With DD-PBE0 on HSE06 geometries, we obtain for B on Si's site next to F on O's site in Si2N2O [Cmc21] (charge -1, spin 1/2, about C1 symmetry, nucleus: F with 1 Si at 1.69 Å, part of the defect, 1.69 Å from the atom with the most spin) (remark: this charge is never the stable one) a ¹⁹F isotropic hyperfine interaction A_iso of 626 MHz, a ¹⁹F axial hyperfine parameter (A∥ − a_iso)/2 of 175 MHz and a N↑ − N↓ in the atom's Voronoi cell of 0.115 electrons.
Calculations on Sr on Hf's site next to W on Hf's site in monoclinic HfO2 [P21/c] (charge +1, spin 1/2, about C1 symmetry, nucleus: O with 2 Hf at 2.03 to 2.08 Å, 1 O at 2.07 Å and 1 Sr at 2.37 Å, with the most spin) with r²SCAN on HSE06 geometries (remark: this charge is never the stable one) yield a ¹⁷O quadrupole coupling constant of -7.70 MHz and a N↑ − N↓ in the atom's Voronoi cell of 0.505 electrons.